{"formula": "HCl* → Cl* + H* on Si-terminated TaSi₂(101̄2) with 5.2 Cl/nm² preadsorbed", "case": "1.53 nm² cell", "xc": "harmonic transition-state theory on r2SCAN+rVV10//rev-vdW-DF2", "remark": "the same calculation in rev-vdW-DF2 missed its lab check on clean surfaces' barriers", "lg(k_fwd/s⁻¹) at 200 °C": 9.8, "lg(k_fwd/s⁻¹) at 300 °C": 10.2, "lg(k_fwd/s⁻¹) at 400 °C": 10.5, "base-10 logarithm of the per-site reverse rate constant in s⁻¹ at 300 °C and unit coverages": -0.1}
{"formula": "CHCHC* → CHC* + CH* on D0₂₃ ZrAl₃(110) (Al-terminated)", "xc": "harmonic transition-state theory on RPBE//rev-vdW-DF2", "lg(k_fwd/s⁻¹) at 200 °C": -1.5, "lg(k_fwd/s⁻¹) at 300 °C": 1.1, "lg(k_fwd/s⁻¹) at 400 °C": 2.9, "base-10 logarithm of the per-site reverse rate constant in s⁻¹ at 300 °C and unit coverages": 5.5}
{"formula": "reaction SiHCl3* → SiHCl2* + Cl* on Si-terminated IrSi(011) (axes b < a < c) precovered with 2.5 CH2CHCH2 per nm²", "case": "1.57 nm² cell", "xc": "harmonic transition-state theory on RPBE//rev-vdW-DF2", "remark": "the barrier may be too high, as the path starts above the reactants' lowest state; the layer rearranges into a higher form than its reference, and a lower one may exist; the saddle is mainly another motion than the bond's breaking; further bonds break past the saddle; the reactant is unbound in this method, so this means little", "lg(k_fwd/s⁻¹) at 200 °C": -1.0, "lg(k_fwd/s⁻¹) at 300 °C": 1.3, "lg(k_fwd/s⁻¹) at 400 °C": 2.9}
{"formula": "reaction SiI* → I* + Si* on Si/Ti-terminated Ti5Si3(0001)", "xc": "harmonic transition-state theory on optB88-vdW//rev-vdW-DF2", "remark": "the same calculation in rev-vdW-DF2 missed its lab check on barriers; the program warned about an electronic state; the saddle is mainly another motion than the bond's breaking", "lg(k_fwd/s⁻¹) at 200 °C": 6.8, "lg(k_fwd/s⁻¹) at 300 °C": 7.7, "lg(k_fwd/s⁻¹) at 400 °C": 8.4, "base-10 logarithm of the per-site reverse rate constant in s⁻¹ at 300 °C and unit coverages": -3.7}
{"formula": "elementary step CH₃Br* → CH₃* + Br* on the Si-terminated ZrSi₂(021) surface, axes c < a < b", "xc": "harmonic transition-state theory on rev-vdW-DF2", "remark": "this method missed its lab check on barriers", "lg(k_fwd/s⁻¹) at 200 °C": 6.2, "lg(k_fwd/s⁻¹) at 300 °C": 7.4, "lg(k_fwd/s⁻¹) at 400 °C": 8.2, "base-10 logarithm of the per-site reverse rate constant in s⁻¹ at 300 °C and unit coverages": -12.5, "log10 of the reactive sticking probability at 300 °C": -3.1}
{"formula": "dissociation step *IrO(CH₂CHCHCH₂) → *IrO + *CH₂CHCHCH₂ on the (100) facet of Ir", "xc": "harmonic transition-state theory on rev-vdW-DF2", "remark": "this method missed its lab check on barriers; the surface itself rearranges; only an estimate, as no saddle converged", "lg(k_fwd/s⁻¹) at 200 °C": 0.8, "lg(k_fwd/s⁻¹) at 300 °C": 2.8, "lg(k_fwd/s⁻¹) at 400 °C": 4.2, "base-10 logarithm of the per-site reverse rate constant in s⁻¹ at 300 °C and unit coverages": -6.9}
{"formula": "Rh(acac)(CO)₂* → Rh(CH₃C(O)CHC(CH₂)O)(CO)₂* + H* on Rh(211) with 7.3 preadsorbed CO per nm²", "case": "1.78 nm² cell, acac: acetylacetonate", "xc": "harmonic transition-state theory on RPBE//rev-vdW-DF2", "remark": "the barrier may be too high, as the path starts above the reactants' lowest state; may be too fast, as any rise to the separated fragments isn't counted; the reactant is unbound in this method, so this means little", "lg(k_fwd/s⁻¹) at 200 °C": 3.9, "lg(k_fwd/s⁻¹) at 300 °C": 5.3, "lg(k_fwd/s⁻¹) at 400 °C": 6.3}
{"formula": "Ni(CH₂CHCH₂)₂* → Ni(CH₂CHCH₂)(CH₂CHCH)* + H* on Al/Ni-terminated NiAl(110) with 10.7 H/nm² preadsorbed", "case": "0.94 nm² cell", "xc": "harmonic transition-state theory on optB88-vdW//rev-vdW-DF2", "remark": "the same calculation in rev-vdW-DF2 missed its lab check on clean surfaces' barriers; the layer rearranges into a higher form than its reference, and a lower one may exist; may be too fast, as any rise to the separated fragments isn't counted", "lg(k_fwd/s⁻¹) at 200 °C": -0.4, "lg(k_fwd/s⁻¹) at 300 °C": 1.9, "lg(k_fwd/s⁻¹) at 400 °C": 3.5, "log₁₀ of the reaction probability per gas-surface collision at 300 °C, without blocking by the layer": -8.3}